First-principles data

Pb2TiHfO6 in Amm2 (at 6 GPa) was studied in HSE03, where its theoretical smallest direct gap equals 3.147 eV.